{"formula": "orthorhombic ordered Sn0.5Ge0.5S", "sg": "Pmn21", "xc": "rev-vdW-DF2", "remark": "doubtful: the k-points may have missed a band edge, or a crossing of bands", "mean electron effective mass [m_e]": 0.25}
{"formula": "trigonal GeSi5C6", "sg": "P3m1", "xc": "DFT (PBEsol)", "mean electron effective mass [m_e]": 0.43}
{"formula": "SnPbSSe", "case": "sheet, +0.75% biaxial strain in its plane", "xc": "GLLB-SC", "mean electron effective mass [m_e]": 0.20}
{"formula": "rock-salt KF", "case": "at 4 GPa", "xc": "optB88-vdW", "mean electron effective mass [m_e]": 0.52}